DFT results

compound, space group, system, method, remark, result
A15 Nb3Ge, -, "magnesium-for-niobium substitution (Mg_{Nb}), 16.7% Mg doping", r2SCAN meta-GGA, -, mean distance from the doped site to its 14 nearest neighbours 3.019 Å; change in volume per atom 1.321 %
A15 V3Si, "Pm-3n, #223", "chromium-for-vanadium substitution (Cr_{V}), 4.17% Cr doping", r2SCAN meta-GGA, "doubtful: the cells may differ in a second way, such as a distortion that only some of them made, so their differences needn't come from the stated change", mean distance from the doped site to its 14 nearest neighbours 2.694 Å
Mg2Au4AgZn, P4/mmm, "In substituting for Mg (14-fold site), 1 in 8", r2SCAN meta-GGA, -, mean distance from the doped site to its 14 nearest neighbours 3.072 Å; change in volume per atom 0.798 %
A15 Nb3Pt, "Pm-3n, #223", "lead-for-niobium substitution (Pb_{Nb}), 16.7% Pb doping", r2SCAN meta-GGA, -, mean distance from the doped site to its 14 nearest neighbours 3.046 Å; change in volume per atom 3.609 %
Nb6FeSn, "Pm-3, #200", "titanium-for-niobium substitution (Ti_{Nb}), 1-in-24 replacement", r2SCAN meta-GGA, "doubtful: the cells may be in different spin or electronic states, so their differences needn't come from the stated change", mean distance from the doped site to its 14 nearest neighbours 3.021 Å
Mo3Cr13, "Amm2, #38", "iron-for-chromium substitution (Fe_{Cr}) (site 3 of 7), 1-in-26 replacement", r2SCAN meta-GGA, "doubtful: the cells may differ in a second way, such as a distortion that only some of them made, so their differences needn't come from the stated change", mean distance from the doped site to its 14 nearest neighbours 2.761 Å
A15 Mo3Ir, -, "tantalum-for-molybdenum substitution (Ta_{Mo}), 4.17% Ta doping", r2SCAN meta-GGA, "doubtful: the cells may differ in a second way, such as a distortion that only some of them made, so their differences needn't come from the stated change", mean distance from the doped site to its 14 nearest neighbours 2.907 Å
Li3MgAl4, "P-4m2, #115", "silver-for-lithium substitution (Ag_{Li}) (14-fold site), 1-in-12 replacement", DFT (PBEsol), "doubtful: the cells may differ in a second way, such as a distortion that only some of them made, so their differences needn't come from the stated change", mean distance from the doped site to its 14 nearest neighbours 2.971 Å
Zr4NbZn3, "P4/mmm, #123", "sodium-for-zirconium substitution (Na_{Zr}) (next to 4 Nb, 4 Zn and 6 Zr), 25% Na doping", DFT (PBEsol), -, mean distance from the doped site to its 14 nearest neighbours 3.340 Å; change in volume per atom 3.488 %